Simulation summary

We ran r²SCAN+rVV10 on ICl2 (P1) and found that its energy separation ΔE to the next valence band is 0.09 eV. We ran DFT (r2SCAN) on monoclinic Pd2AgAl8 (C2/m) and found that its V/N is 16.0 Å^3/atom. When Y2ZrCo (Pnma) is calculated with DFT (r2SCAN), the V/N is 24.0 Å^3/atom. When tetragonal BaEuCu2Se2F2 (P4mm) is calculated with DFT (r2SCAN), the E_hull is 30 meV/atom, the cohesive energy Ec is 4.57 eV per atom and the volumetric mass density is 6.67 g/cc. We ran DFT (r2SCAN) on tetragonal Mn2CoAu (P4/mmm) and found that its total magnetic moment per atom is 0.00 μB per atom. When triclinic C24H26Cl2CoN4O16 (P-1) is calculated with r²SCAN+rVV10, the Pugh's ductility index (B/G) is 2.78, the speed of sound (longitudinal) is 3.63 km s⁻¹, the transverse elastic wave velocity vt is 1.79 km s⁻¹, the Debye sound velocity vD is 2.01 km s⁻¹, the Debye temp. is 283 K and the minimum lattice contribution to the thermal conductivity is 0.90 W/(m·K). We ran DFT (r2SCAN) on hexagonal Y3PdPt2In3 (P-62m) and found that its D(EF) is 0.71 per eV per atom. We ran DFT (r2SCAN) on cubic Y2MnS4 (Fd-3m) and found that its shortest Mn–S distance is 2.47 Å and its shortest Y–S distance is 2.74 Å. When monoclinic Na4CuAgP2 (C2/m) is calculated with DFT (r2SCAN), the energy separation ΔE to the next valence band is 0.10 eV. We ran r²SCAN+rVV10 on monoclinic Li2BiSbTe4 (P2/m) and found that its E_f is -0.55 eV per atom. We ran hybrid DFT (HSE06) on trigonal Zn4MnSe5 (P3m1) and found that its calculated lowest direct bandgap is 2.34 eV. We ran DFT (r2SCAN) on PtAu4 (I4/m) and found that its average Bader volume of Pt is 17.3 Å^3 and its average Bader volume of Au is 16.9 Å^3. We ran DFT (r2SCAN) on KTi6S8 (P-3) and found that its unscreened Drude plasma energy is 2.15 eV, its lowest bare plasma energy over all polarisations is 1.90 eV, its energy of the lowest-lying plasmon is 8.40 eV, its LSPR quality factor −ε′/ε″ (λ = 633 nm) is 0.03, its solar absorptance at zero transmittance is 53 % and its daylight transmittance of a 10 nm film is 49 %. We ran DFT (r2SCAN) on orthorhombic Y5Co2Sb (Fmmm) and found that its calculated VBM–CBM gap is 0.00 eV. When tetragonal NpFeCoP2 (I-4m2) is calculated with DFT (r2SCAN), the Drude plasma energy ħΩ_p is 2.34 eV, the Fermi-surface rms average of vF is 3.10 ×10⁵ m/s, the ρ0λ product is 30.3 ×10⁻¹⁶ Ω m², the lowest Drude plasma frequency is 2.05 eV, the max. plasma freq. is 2.47 eV and the resistivity scaling figure of merit ρλ for the best axis is 27.7 ×10⁻¹⁶ Ω m². When tetragonal CrNi9Zn2 (P4/mmm) is calculated with DFT (r2SCAN), the E_f is -0.08 eV per atom. When Ag5Zn4Al (P4/mmm) is calculated with DFT (r2SCAN), the C11 is 115 GPa, the C12 is 110 GPa, the C13 is 102 GPa, the C33 is 126 GPa, the C44 is 64.1 GPa and the C66 is 68.7 GPa. We ran DFT (r2SCAN) on hexagonal IrCuGa (P-6m2) and found that its interband ε2 at 3 eV is 8.0 and its interband ε2 at 5 eV is 8.7. When olivine-type Mg2SnSe4 is calculated with hybrid DFT (HSE06), the calculated lowest direct bandgap is 2.37 eV, the calculated electronic band gap Eg with SOC included is 2.24 eV and the calculated lowest direct energy gap with spin–orbit effects is 2.24 eV. When tetragonal YAgF4 (I41md) is calculated with r²SCAN with spin–orbit coupling, the valence-band spin splitting is 1 meV and the spin-splitting energy ΔE (CB) is 0.00 meV. When monoclinic Mn2TiS4 (Cm) is calculated with DFT (r2SCAN), the logarithmic volume derivative of the magnetic moment is 0.35 and the B is 59.3 GPa. We ran r²SCAN+rVV10 on Ta3Pd3Te14 (P21/m) and found that its 5p-projected electron count per Te site in the occupied bands is 4.1 and its Te 5p-band center vs. EF (occupied states) is -3.23 eV. We ran DFT (r2SCAN) on orthorhombic Er2Al (Pnma) and found that its Er 5d partial density of states at the Fermi level per eV per Er atom is 0.81 and its Al 3p partial density of states at the Fermi level per eV per Al atom is 0.32. When orthorhombic CrPuS3 (Pnma) is calculated with DFT (r2SCAN), the D(EF) is 0.077 per eV per atom.